Simulation summary

With DD-r2SCAN + one-dimensional multiphonon theory with HSE06 coupling, we obtain for a zinc-site vacancy complexed with fluorine substituting for oxygen in zinc oxide (total spin moment of 2 μB in the +1 charge state and 1 μB in the 0 charge state) (remark: the carrier changes its orbital on the way; from an extrapolated curve; other routes probably dominate; such values missed their lab check badly, and real capture can be far faster) a direct multiphonon capture cross-section at 300 K (electron capture at charge +1) of 2.1e-21 cm².